Simulation summary

Crystal	Symmetry	Method	Result
RhAsS	P213	PET-OMAD-S (machine-learned potential)	bulk elastic modulus 150 GPa
Ba2O6TaTi	#225	mBEEF	DOS near EF (about ±0.2 eV) 0.239 states/eV per atom